DFT results

MoWGe₄ (Cmmm) (at 3 GPa) was studied in HSE06, where its lowest optical phonon frequency at Γ (imaginary shown as negative) equals 137.6 cm⁻¹.

Al₂SSe₂ (Imm2) was studied in r2SCAN, where its theoretical direct band gap equals 2.744 eV.

Within HSE06, La₂CuAgGe₂ (P6̄m2) is found to have a DOS near EF (about ±0.2 eV) of 0.176 states/eV per atom.

Ga₂AlP₂As (P3m1) (+1.2% biaxial strain in the (0001) plane) was studied in PET-MAD-S 1.6 (machine-learned potential), where its cell volume per atom equals 22 A^3/atom.

Within HSE06, BaCuGa (P4/nmm) is found to have a theoretical band gap Eg of 0.0 eV.

BaAuAlGe₂ (I4mm) was studied in MACE-MPA-0 (machine-learned potential), where its bulk modulus K equals 54 GPa.

NiB₄ (R3̄m) (+1% biaxial strain in the (0001) plane) was studied in PBEsol+DMFT, where its largest long-lived d-shell local moment in the paramagnetic state equals 0.000 μB, its largest instantaneous d-shell moment m_inst equals 1.052 μB and its quasi-particle mass in units of the bare band mass equals 1.058.

Within r2SCAN+D3(BJ), Sb₂Se₃S (Cm) is found to have a mean nearest-neighbour (NN) separation for selenium of 2.442 angstrom and a mean nearest-neighbour (NN) separation for sulfur of 2.447 angstrom.